Calculated properties

Calculations on Ti3Mn4Al (P4/mmm) with r²SCAN yield a crystal density of 5.75 g/cm3, an energy relative to competing phases of 38 meV atom⁻¹, a cohesive energy of 4.02 eV/atom and a D(EF) of 0.93 per eV per atom.
With PBEsol+DMFT at 600 K with a fixed double counting, we obtain for NiPd3 (Pm-3m) a magnetic-ion character at the poorer band edge in DMFT, set to 0 if gapless or if a wide band determines the gap of 0.00 %.
Calculations on Mn2PtAl (Cmcm) with r²SCAN yield a crystal density of 9.60 g/cm3, an energy relative to competing phases of -3 meV atom⁻¹, a cohesive energy of 4.57 eV/atom and a D(EF) of 0.44 per eV per atom.
With PET-MAD, harmonic, on a structure that the potential relaxed and DFT didn't, we obtain for Bi2Cu2Se5 (R-3m) a lowest zone-center optical phonon frequency (MLIP, imaginary shown as negative) of 7 1/cm, a highest zone-centre mode wavenumber from an ML force field neglecting LO/TO splitting of 242 1/cm, a lowest vibrational wavenumber among modes that double the unit cell (machine-learned force field, negative when imaginary) of 4 1/cm, a frequency of the most unstable phonon mode with a machine-learned interatomic potential (negative, or 0 if all modes are stable) of 0 1/cm, a maximum phonon frequency (machine-learning potential) of 242 1/cm and an average vibrational frequency calculated with a machine-learned force field of 118 1/cm.
Calculations on Pb3TiO4 (Cm) with r²SCAN+U+rVV10 yield a crystal density of 8.76 g/cm3, an energy relative to competing phases of 55 meV atom⁻¹ and a D(EF) of 0.08 per eV per atom.
With r²SCAN, we obtain for AgSnF5·H2O (Pc) an average volume per atom of 12.4 Å³/atom.
With r²SCAN, we obtain for Co4Zn5 (I4/mmm) a maximum local magnetic moment of 1.89 Bohr magnetons, a volume magnetization μ0M of 0.00 T, an absolute spin polarisation at the Fermi level of 0.00 % and an energy of the lowest non-ferromagnetic order relative to the ferromagnetic state of -39 meV per magnetic atom.
With r²SCAN, we obtain for Mn2IrAl (F-43m) (remark: the magnetic order is undecided) a maximum local magnetic moment of 3.63 Bohr magnetons, a volume magnetization μ0M of 0.00 T, an absolute spin polarisation at the Fermi level of 0.00 % and an energy of the lowest non-ferromagnetic order relative to the ferromagnetic state of -31 meV per magnetic atom.
Calculations on SrLa2MnO6 (P6_3/mmc) with r²SCAN+U yield a calculated smallest direct band-gap energy Eg,dir of 2.84 eV.
With r²SCAN+rVV10, we obtain for BeSn2N2 (P212121) a calculated bandgap of 0.00 eV.
Calculations on Ni3InP5 (P2/m) with r²SCAN+rVV10 yield an average volume per atom of 14.7 Å³/atom.
Calculations on ZnGa2SiAs4 (I-4) with r²SCAN yield a crystal density of 5.00 g/cm3, an energy relative to competing phases of 10 meV atom⁻¹ and a cohesive energy of 3.27 eV/atom.
With r²SCAN+U, we obtain for CuB2O4 (R-3) a bulk modulus B0 of 217 GPa.
With r²SCAN, we obtain for Ba2Mn2O5 (P1) a maximum local magnetic moment of 3.24 Bohr magnetons, a volume magnetization μ0M of 0.00 T and an energy of the lowest non-ferromagnetic order relative to the ferromagnetic state of -69.4 meV per magnetic atom.
With r²SCAN, we obtain for Ti2Pt3Ag (Pbcm) a crystal density of 13.76 g/cm3, an energy relative to competing phases of 29 meV atom⁻¹, a cohesive energy of 5.70 eV/atom and a D(EF) of 0.53 per eV per atom.
With r²SCAN+rVV10, we obtain for InVO4 (indium vanadate) (Cmcm) (gap: HSE06, wavelength: 589, thickness: 500) a calculated Kane parameter Ep for the transition across the lowest direct bandgap of 0.00 eV.
Calculations on NbFe2Au7 (P4/nmm) with r²SCAN yield a crystal density of 16.05 g/cm3, an energy relative to competing phases of 33 meV atom⁻¹, a cohesive energy of 3.99 eV/atom and a D(EF) of 0.44 per eV per atom.
With r²SCAN+U, we obtain for inverse spinel nickel ferrite (P4_122) a shear modulus μ of 75 GPa and a modulus of elasticity of 201 GPa. When NiFe2O4 (Fd-3m) is measured, the shear modulus is 73.4 GPa (polycrystal, 298 K) and the Young's modulus is 180 GPa.
Calculations on Co4Rh5Pt (Amm2) with r²SCAN yield a shear modulus μ of 90 GPa and a modulus of elasticity of 239 GPa.
Calculations on TiGeSi (Cmcm) with r²SCAN yield a ΔHf of -0.47 eV/atom.
Calculations on Co6PdPt (Fm-3m) with GGA-PBEsol yield a magnetic moment of 1.38 μB per atom.
With r²SCAN, we obtain for the (001) AcFeNiGe2 surface (I-4m2) a surface energy per unit area of 1.16 J/m^2.
Calculations on Sr3As2 (strontium arsenide) (Cmcm) (no spin) with r²SCAN yield a crystal density of 4.02 g/cm3 and a cohesive energy of 3.52 eV/atom.
With r²SCAN, we obtain for SrPbSb2O8 (P-1) a bulk modulus B0 of 147 GPa.
With r²SCAN+rVV10, we obtain for ZnAlPO (P1) an average volume per atom of 16.2 Å³/atom.
Calculations on Sr2V2O5 (Ama2) with r²SCAN+U (remark: not an altermagnet, but too close in energy to one to be ranked) yield a current spin polarization P (maximized over direction) of 0.00 %, a maximal altermagnetic spin-splitting energy of 0.00 eV and an average altermagnetic (AM) splitting of opposite-spin bands of 0.000 eV.
Calculations on Ag2HfTiO5 (P1) with r²SCAN yield an average volume per atom of 13.4 Å³/atom.
Calculations on La2Mg3N4 (P-3m1) with r²SCAN yield a magnetic moment of 0.00 μB per atom.
With r²SCAN, we obtain for CaMn3O4 (Pmn2_1) a maximum local magnetic moment of 3.87 Bohr magnetons, a volume magnetization μ0M of 0.00 T and an energy of the lowest non-ferromagnetic order relative to the ferromagnetic state of -159.4 meV per magnetic atom.
With r²SCAN, we obtain for La3Rh2Pt (R-3) an average volume per atom of 25.4 Å³/atom.
Calculations on V2ZnSn2 (P3m1) with r²SCAN yield a crystal density of 6.97 g/cm3, an energy relative to competing phases of 44 meV atom⁻¹, a cohesive energy of 3.54 eV/atom and a D(EF) of 0.41 per eV per atom.
Calculations on Y6Fe3Ni (P-6m2) with r²SCAN (remark: the magnetic order is undecided) yield a magnetic moment of 0.15 μB per atom.